DFT results

r2SCAN predicts that Zr$_{3}$Cu$_{4}$Si$_{6}$ [No. 139] (remark: metallic, and in good metals electrons carry most of the heat) has a bulk over shear modulus of 1.51, a longitudinal sound speed of 6.70 km/s, a transverse sound speed of 3.97 km/s, a mean sound speed of 4.40 km/s, a Debye temperature of 532 K and a minimum lattice thermal conductivity of 1.3 W/(m K).

r2SCAN gives La$_{2}$Co$_{2}$Ge$_{2}$N [No. 12] a site moments (Co) of 1.09 μB and a site moments (N) of 0.16 μB.

r2SCAN gives SrBiO(BO$_{3}$) [No. 14] an elastic constant (C11) of 118 GPa, an elastic constant (C12) of 59.5 GPa, an elastic constant (C13) of 67.5 GPa, an elastic constant (C22) of 130 GPa, an elastic constant (C23) of 62.6 GPa and an elastic constant (C33) of 136 GPa.

r2SCAN predicts that Li4MgPt2Al [P-4m2] has a colour CIELAB (L*) of 90, a colour CIELAB (a*) of -3, a colour CIELAB (b*) of 13 and a colour CIELAB (C*) of 13.

r2SCAN gives LaRh6GeSi3 [P-6m2] a permittivity at 633 nm (ε1) of 2.5 and a permittivity at 633 nm (ε2) of 24.

r²SCAN shifted to the HSE06 gap predicts that Rb$_{2}$Na$_{3}$IO$_{6}$ [No. 12] has a refractive index at 589 nm (along b) of 1.71, a refractive index at 589 nm (at 4° from a) of 1.71 and a refractive index at 589 nm (nearly perpendicular to the ab plane) of 1.72.

r²SCAN+rVV10 shifted to the HSE06 gap gives Ba$_{4}$P$_{2}$O [No. 64] a calculated onset above band gap of 0.07 eV, an onset of direct absorption at 10 per μm of 2.28 eV, a direct absorption at 589 nm of 5.6 per μm and an efficiency of an ideal solar cell 0.5 μm thick by direct absorption of 28.2 %.

r²SCAN+rVV10 gives Na2LiBiCl6 [R3] a quadrupole coupling size (Bi) of 3.98 MHz and a highest NQR line (Bi) of 0.663 MHz.